DFT results

Mg₃Lu₄Al in P4/mmm, no. 123, +2.4% biaxial strain in (001), no Poisson relaxation / EV93 / electronic density of states near the Fermi level (within about 0.2 eV): 0.761 states/eV per atom
InAlTe₂ in R-3m, no. 166 / DFT-PBEsol / electronic density of states near the Fermi level (within about 0.2 eV): 0.298 states/eV per atom / mean Fermi speed: 6.897 10⁵ m/s / total-energy difference E − E_I4/mcm: 58.58 meV/atom
WMoRu₅Ag in Amm2, no. 38 / DFT-r2SCAN (remark: doubtful: the average over energy may be far from the value at the Fermi level itself, and can even change the other way) / electronic density of states near the Fermi level (within about 0.2 eV): 0.744 states/eV per atom
TiPt₂S₂Se₄ in P3m1, no. 156, external pressure of 1.5 GPa / DFT (LDA) / electronic density of states near the Fermi level (within about 0.2 eV): 0.300 states/eV per atom
AuCuZn2 in Pmmn, -2.4% biaxial strain in the (001) plane / HSEsol / electronic density of states near the Fermi level (within about 0.2 eV): 0.220 states/eV per atom
PtCu₃Al₃ in R3m, no. 160 / DFT-HSE06 / electronic density of states near the Fermi level (within about 0.2 eV): 0.248 states/eV per atom
LaCo₂Ge₂ in I4/mmm, no. 139 / DFT-PBEsol / electronic density of states near the Fermi level (within about 0.2 eV): 0.888 states/eV per atom
CdSnBi2 in P4/mmm / DFT-PBEsol / electronic density of states near the Fermi level (within about 0.2 eV): 0.558 states/eV per atom / mean Fermi speed: 8.516 10⁵ m/s
TiMnTe8 in P422 / mTASK / electronic density of states near the Fermi level (within about 0.2 eV): 0.367 states/eV per atom / highest spin moment of any atom: 4.379 μB
NbMoRuNi in F-43m, no. 216 / DFT-HSE06 / electronic density of states near the Fermi level (within about 0.2 eV): 1.041 states/eV per atom
Sc₄PdCu₂Ga in R-3m, no. 166 / DFT-PBEsol / electronic density of states near the Fermi level (within about 0.2 eV): 0.745 states/eV per atom
VSn₂S₄Se₂ in C2/m, no. 12, using the TaSn₂S₄Se₂ cell parameters / vdW-DF / electronic density of states near the Fermi level (within about 0.2 eV): 0.597 states/eV per atom / spin polarization around the Fermi energy: 59.47 % / highest spin moment of any atom: 1.263 μB
SnPdTe₃Se in P3m1, no. 156 / DFT-HSE06 / electronic density of states near the Fermi level (within about 0.2 eV): 0.355 states/eV per atom
BaAuLiGe₂ in I-4m2, no. 119 / TM / electronic density of states near the Fermi level (within about 0.2 eV): 0.409 states/eV per atom
Pb₂RuTaO₆ in P4/mmm, no. 123 / DFT-PBEsol / electronic density of states near the Fermi level (within about 0.2 eV): 0.305 states/eV per atom / spin polarization around the Fermi energy: -39.21 % / highest spin moment of any atom: 0.552 μB
neptunium monophosphide in Fm-3m, no. 225 / DFT-r2SCAN / electronic density of states near the Fermi level (within about 0.2 eV): 1.122 states/eV per atom / mean Fermi speed: 1.684 10⁵ m/s / spin polarization around the Fermi energy: 78.08 % / highest spin moment of any atom: 3.637 μB [measured: ordered moment = 2.3 μB (NaCl type, for Np, larger of two moments in 3+3- structure)]